Within PET-OMat-S+D3(BJ) (machine-learned potential), rhombohedral As4 In7 Sb3 (space group #160) is found to have a volume of 31.3 Å³ per atom. Within PET-MAD-S 1.6 (machine-learned potential), rhombohedral Ge3 Pb2 Sn3 (space group #160) is found to have an energy of formation of 0.12 eV per atom. Within r²SCAN, Al3N2P (space group I-4m2) is found to have a lattice constant a of 3.375 Å, a lattice constant c of 13.88 Å, a density of 2.940 g/cm³ and a mean distance to the nearest neighbour of 2.001 Å. rhombohedral O6 Pb1 Sb2 Sn1 (space group #146) was studied in MACE-MPA-0+D3(BJ) (machine-learned potential), where its elastic constant C44 equals 4.90 GPa, its Poisson's ratio (Hill average) equals 0.348, its longitudinal speed of sound in a polycrystal equals 2.773 km/s, its transverse speed of sound in a polycrystal equals 1.339 km/s and its elastic Debye temperature equals 168.9 K. LiNbO3-type zinc metatitanate (+1.5% biaxial strain in the (0001) plane) was studied in GGA-PBEsol, where its lowest optical phonon at the zone centre (negative if imaginary) equals 116.2 cm⁻¹, its mean electronic relative permittivity equals 6.202, its long-wavelength refractive index (mean over directions) equals 2.490 and its birefringence (extraordinary less ordinary index) equals -0.189. orthorhombic As1 Cu1 Te1 (space group #31) was studied in r²SCAN, where its resistivity at 300 K equals 32.4 μΩ cm. Within optB88-vdW, In2AlGa3Sb6 (space group P1) (remark: doubtful: it includes the strain energy of another functional's geometry) is found to have an energy of formation of -0.13 eV per atom. Within r²SCAN, rhombohedral O9 Pb3 Sc4 (space group #148) (on the lattice of Ba3Sc4O9) is found to have a lowest optical phonon at the zone centre (negative if imaginary) of -126.0 cm⁻¹.